Simulation summary

compound  case  theory  remark  dopant segregation energy referenced to the film's central layers (negative when segregation is favoured) [eV per Si]
unsupported (-111) nanosheet comprising 6 cationic layers of m-HfO<sub>2</sub> (P21/c)  2×1 cell, bare, doped with 1 Si for Hf per 87 Å² cell, dopants in the outermost cation layer  LDA on r²SCAN+rVV10 geometries  the same calculation in r2SCAN+rVV10 missed its lab check  -1.234
unsupported (-111) nanosheet comprising 6 cationic layers of m-ZrO<sub>2</sub> (P21/c)  bare, doped with 1 Si for Zr per 44 Å² cell, dopants in the outermost cation layer  r²SCAN on r²SCAN+rVV10 geometries  the same calculation in r2SCAN+rVV10 missed its lab check  -1.111
a free-standing (100) film of 6 cation layers cut from polar orthorhombic (Pca21) Hf0.5Zr0.5O2  polar axis c, Hf and Zr in alternate planes, 1×2 cell, bare, doped with 1 Si for Hf per 51 Å² cell, dopants in the outermost cation layer at the face with the lower vacuum level before doping  LDA on r²SCAN+rVV10 geometries  the same calculation in r2SCAN+rVV10 missed its lab check; the doped film is only metastable; includes the doped film's leaving its phase with the dopants in the middle  -0.220